Computed values

compound  method  remark  thermochemical threshold energy at 0 K [eV]
the gas-phase ion-pair formation e⁻ + MnBr(CO) → Mn(CO)⁺ + Br⁻ + e⁻  r²SCAN-D4//ωB97X-D3(BJ)  not checked against measurements  7.56
dissociation of gas-phase GeCl2(OH2) on electron capture into neutral Cl and a loose fragment complex of overall formula GeCl(OH2)⁻  PBE0-D3(BJ)//ωB97X-D3(BJ)  not checked against measurements  2.85
dissociative electron capture by gaseous HfBr2 to give HfBr + Br⁻  CCSD(T)//ωB97X-D3(BJ)  not checked against measurements  1.24
Cl-loss channel forming BClI⁻ in DEA to gaseous BCl2I  CCSD(T)//ωB97X-D3(BJ)  not checked against measurements  3.19
gas-phase dissociative ionization e⁻ + SiH2(PMe3) → SiH(PMe3)⁺ + H + 2 e⁻  B2GP-PLYP-D3(BJ)//ωB97X-D3(BJ)  not checked against measurements  9.32
gas-phase dissociative electron attachment e⁻ + GeMe3(NMe2) → GeMe3⁻ + NMe2  PBE0-D3(BJ)//ωB97X-D3(BJ)  not checked against measurements  1.98
gas-phase reaction e + TeO2Br2 → TeO2Br⁺ + Br + 2e with rearrangement of the fragment ion  CCSD(T)//ωB97X-D3(BJ)  not checked against measurements  11.25
gas-phase dissociative ionization e⁻ + Ta(NEt)H3 → TaH3 + NEt⁺ (rearranged) + 2 e⁻  PBE0-D3(BJ)//ωB97X-D3(BJ)  not checked against measurements  13.29
gas-phase ion-pair formation e⁻ + AsMe2(NCO) → AsMe2⁺ + NCO⁻ + e⁻  ωB97M-V//ωB97X-D3(BJ)  not checked against measurements  7.76
gas-phase ion-pair formation e⁻ + GaH3(OMe2) → GaH3⁻ + Me2O⁺ + e⁻  ωB97M-V//ωB97X-D3(BJ)  not checked against measurements  10.12
gas-phase DI channel e⁻ + MoCl3Br → 2e⁻ + MoCl2Br⁺ + Cl  CCSD(T)//ωB97X-D3(BJ)  not checked against measurements; some of this molecule's thresholds have a large triples correction  12.22
gas-phase dissociative electron attachment e⁻ + Se(NMe2)(OH) → Se(NMe2)⁻ + OH  ωB97M-V//ωB97X-D3(BJ)  not checked against measurements  1.17